[LDA] CaLaRh2 (P4/mmm), neutral Ca vacancy, 32-atom cell: mean density of states in a window of roughly ±0.4 eV centred on E_F = 0.505 states/eV per atom
[LDA] Y2Ir4RhB4 (Fmmm) (remark: doubtful: the average over energy may be far from the value at the Fermi level itself, and can even change the other way): mean density of states in a window of roughly ±0.4 eV centred on E_F = 0.280 states/eV per atom
[HSE12s] TaVRh6 (P4/mmm), point defect Hf_Ta, 1 in 4: mean density of states in a window of roughly ±0.4 eV centred on E_F = 0.400 states/eV per atom
[rev-vdW-DF2] Rb2PdF5 (P4/mmm), point defect F_i^0, 32-atom cell (remark: doubtful: the average over energy may be far from the value at the Fermi level itself, and can even change the other way): mean density of states in a window of roughly ±0.4 eV centred on E_F = 0.229 states/eV per atom
[HSE06] La2Ni3AuAs4 (P-4m2): mean density of states in a window of roughly ±0.4 eV centred on E_F = 0.307 states/eV per atom
[r2SCAN] ordered CoGa0.25Al0.75 (Pmmm), point defect V_Al^0 (site 1 of 2), 32-atom cell: mean density of states in a window of roughly ±0.4 eV centred on E_F = 0.325 states/eV per atom
[LDA] ordered RbMo0.5W0.5Cl6 (R-3m): mean density of states in a window of roughly ±0.4 eV centred on E_F = 0.617 states/eV per atom, spin polarization near the Fermi level = 47.93 %, maximum site-projected spin moment = 0.920 μB
[BEEF-vdW] ordered Ge0.75Si0.25 (R-3), point defect As_Si, 1 in 16: mean density of states in a window of roughly ±0.4 eV centred on E_F = 0.205 states/eV per atom
[HSE12s] TiNb3C2N2 (R3m), point defect Se_C (next to 3 Nb and 3 Ti), 1 in 8: mean density of states in a window of roughly ±0.4 eV centred on E_F = 0.301 states/eV per atom
[HSE06] L12 Pt3Sn (Pm-3m), point defect Cu_Sn, 1 in 8: mean density of states in a window of roughly ±0.4 eV centred on E_F = 0.378 states/eV per atom
[LDA] CoAl (P213): mean density of states in a window of roughly ±0.4 eV centred on E_F = 0.954 states/eV per atom
[optPBE-vdW] Cu3AsS4 (P-43m): mean density of states in a window of roughly ±0.4 eV centred on E_F = 0.487 states/eV per atom
[PBEsol] Sr3In2Sn2 (Immm), point defect Zn_Sn, 1 in 10 (remark: doubtful: it relaxed to a cell whose proportions differ from the given one's by over 8%): mean density of states in a window of roughly ±0.4 eV centred on E_F = 0.432 states/eV per atom
[HSE06] ZrTaW14 (Cmmm): mean density of states in a window of roughly ±0.4 eV centred on E_F = 0.311 states/eV per atom
[HSE06] LaCdInGaAl4 (P4mm): mean density of states in a window of roughly ±0.4 eV centred on E_F = 0.283 states/eV per atom
[HISS] V13Pd3 (Amm2), point defect Vac_V^0 (site 4 of 7), 32-atom cell: mean density of states in a window of roughly ±0.4 eV centred on E_F = 0.710 states/eV per atom
[LDA] In3Ga3P2Sb4 (Cm), point defect Sn_In (site 1 of 3), 1 in 9: mean density of states in a window of roughly ±0.4 eV centred on E_F = 0.138 states/eV per atom
[optB86b-vdW] WReSe4 (Pmmn): mean density of states in a window of roughly ±0.4 eV centred on E_F = 0.384 states/eV per atom
[PBEsol] Cs2KCdF6 (C2/m), point defect K_Cs^0, 30-atom cell: mean density of states in a window of roughly ±0.4 eV centred on E_F = 0.601 states/eV per atom
[PBEsol] Pd2AgAuZn (Cmcm): mean density of states in a window of roughly ±0.4 eV centred on E_F = 0.272 states/eV per atom, polycrystalline shear modulus in the Voigt-Reuss-Hill approximation = 49.40 GPa, polycrystalline Young's modulus (Hill) = 134.6 GPa, maximum zone-centre vibrational frequency of the computational cell = 228.2 cm⁻¹, mixing enthalpy with respect to I4/mmm Pd2Au2Zn and I4/mmm Pd2Ag2Zn = -16.27 meV/atom, Voigt-Reuss-Hill Poisson ratio ν_VRH = 0.362
[PBEsol] Pt2B (P63/mmc), Mg substituting for Pt, 1 in 16: mean density of states in a window of roughly ±0.4 eV centred on E_F = 0.424 states/eV per atom
[v2-sregTM] TiIrAl3 (Pm-3m), point defect Ir_Ti^0, 30-atom cell: mean density of states in a window of roughly ±0.4 eV centred on E_F = 0.637 states/eV per atom, spin polarization near the Fermi level = 8.78 %, net magnetic moment of the simulation cell (spin only) = 2.657 μB, maximum site-projected spin moment = 0.583 μB
[SOGGA11] Co2Ag2Cu (R3m), point defect Co_Ag^0 (next to 6 Ag, 3 Co and 3 Cu), 35-atom cell: mean density of states in a window of roughly ±0.4 eV centred on E_F = 1.072 states/eV per atom, spin polarization near the Fermi level = -69.42 %, net magnetic moment of the simulation cell (spin only) = 24.78 μB, maximum site-projected spin moment = 1.733 μB
[revTPSS] ScInAl (P-6m2): mean density of states in a window of roughly ±0.4 eV centred on E_F = 0.438 states/eV per atom